a-InGaZnO4 (cooling rate 3 K/ps), O atom (bonded to 2 Ga and 1 Zn at 1.84 to 1.93 Å), defect-free, melt-quenched sample 6 by LAK on r2SCAN geometries (remark: such values missed their lab check; a learned potential made the glass) -> ¹⁷O C_Q 4.76 MHz
cubic Sc2O3 in Ia-3, Fe on Sc's site, on the 8a site with 6 O neighbours at a mean 2.12 Å by r2SCAN with HSE06 band edges (remark: this method missed its lab check on levels) -> ZPL energy for hole capture by the -1 charge state 3.64 eV, Franck–Condon shift for hole capture at charge -1 0.89 eV, average phonon energy for hole capture in charge state -1 66 meV, lower-bound Huang-Rhys factor for capture of a hole by the defect with charge -1 13.6, classical hole capture barrier (q = -1) 2.12 eV, FWHM at 300 K of the luminescence from hole capture by a centre of charge -1 0.62 eV
H/Mo(100) adlayer, 15.1 H/nm² by RPBE on rescaled rev-vdW-DF2 geometries (remark: the same calculation in rev-vdW-DF2 missed its lab check on pure metals) -> integral adsorption energy per H atom relative to ½ H2(g), negative if exothermic -0.47 eV
Rh interstitial in a-Ge2As3Se5, charge state +3, E_F at midgap, averaged over the lowest-energy site of each cell by r2SCAN (remark: not checked against measurements; a learned potential made the glass; the guest binds to a flaw of the glass in some cells; the glass settled further in some cells) -> insertion energy relative to bulk Rh 1.42 eV, solution energy relative to a free Rh atom -3.98 eV
the aqueous cleavage of the Si-O bond of Si(OH)2-O in the ring Si(OH)2O(SiH2O) (a cluster model of strained SiO2) by OH⁻ with N(CH3)4⁺, 3 further explicit waters, etchant at 1 mol/L, its parts already together, associative path by ωB97M-V/C-PCM//B3LYP-D4 (remark: this method missed its lab check; the change with temperature is unreliable) -> log10 of the reaction rate per bond in 1/s from the Eyring equation at 80 °C with the preassociated etchant complex at 1 M 6.8
amorphous HfO2 film on amorphous InGaZn4O7, In on Hf's site (charge -1; 0.6 Å into the amorphous HfO2 from the interface; nearest its centre are In at 0.0 Å, O at 2.0 Å and O at 2.0 Å) in a stack by PBEsol on HSE06 geometries (remark: atoms' shifts narrowly missed their lab check; one small model of the interface) -> initial-state contribution to the defect-induced O 1s binding-energy shift ΔE_B of an individual atom 3.6 Å from the defect center (algebraically higher of 2 distinct shifts at that distance) -0.11 eV, initial-state Zn 2p XPS shift produced by the defect at a single atomic site 3.6 Å from its center 0.02 eV, initial-state Hf 4f XPS shift produced by the defect at a single atomic site 3.7 Å from its center -0.23 eV, initial-state O 1s XPS shift produced by the defect at a single atomic site 3.7 Å from its center -0.02 eV
the reactant complex of the gas-phase protolysis TaH2F3 + H2 → TaH3F2 + HF, singlet by r2SCAN-D4//ωB97X-D3(BJ) (remark: not checked against measurements) -> H_rel (298 K, separated reactants as zero) -28.6 kJ/mol
inward diffusion of O at the Ru(0001) surface, the most weakly bound atom of an adsorbed layer of 15.7 O atoms/nm² (9 per cell), with the others left on the surface, from its most stable site on the surface to that up to 2.15 Å deep by r2SCAN+rVV10 + harmonic transition-state theory on rescaled rev-vdW-DF2 geometries and vibrations (remark: not checked against measurements) -> log₁₀(k/s⁻¹) at 200 °C -41.2, log₁₀(k/s⁻¹) at 300 °C -31.7, log₁₀(k/s⁻¹) at 400 °C -25.1
amorphous In-Ga-Zn oxide (In:Ga:Zn = 3:2:1), O atom (bonded to 3 In and 1 Zn; 3.00 Å from the defect) at interstitial H (charge -1; as H on metal; nearest metals Ga at 1.6 Å, Zn at 1.8 Å, Ga at 2.9 Å, Ga at 3.2 Å and In at 3.4 Å) by r2SCAN (remark: not checked against measurements; a learned potential made the glass; usually not the lowest form at this charge; without the cell's charged background, about 0.2 eV higher per unit of positive charge; with the core hole its sign may differ) -> initial-state O 1s core-level binding energy shift relative to the O average in the defect-free film -0.41 eV, initial-state chemical shift of the O 1s XPS binding energy from the same atom's defect-free value -0.16 eV
substitutional S–V_Al pair diffusion along the Σ3 (111)[1-10] symmetric tilt grain boundary in CsCl-type RuAl by PBEsol (remark: not checked against measurements; a path might leave an antisite behind; the defect's lowest form includes an antisite, and might come apart; not relaxed in its magnetic state; a lower path may exist) -> minimum migration barrier over directions, relative to the bulk value -1.05 eV, migration barrier in the easiest direction minus the bulk's, plus the segregation energy -2.67 eV
beta-Si3N4 (10-10) (clean surface), surface N atom (bonded to 3 Si; 2.0 Å below the adsorbate-free surface's top heavy atom; one of 3 alike) beside intact adsorbed HNMe2, surface concentration Γ = 0.76 nm⁻² by HSE06 ΔSCF on r2SCAN+rVV10 geometries (remark: its lab check passed, but had no case like this; a bond of the surface opens) -> E_B(N 1s) (adsorbate-free surface E_vac = 0, calibrated to one experimental line) 403.31 eV, N 1s core-level shift with respect to the substrate line -0.28 eV
reaction NiCp(NO)* → Ni(Cp)* + NO* on Ni-terminated δ-Ni2Si(100) (axes b < a < c) precovered with 4.8 I per nm², A = 1.05 nm² by r2SCAN+rVV10//rev-vdW-DF2 (remark: the same calculation in rev-vdW-DF2 missed its lab check on clean surfaces' barriers; no saddle was found on the path; it binds differently on the clean surface) -> ΔE_max of the proposed path (covered − clean surface, gas-phase reference) 1.11 eV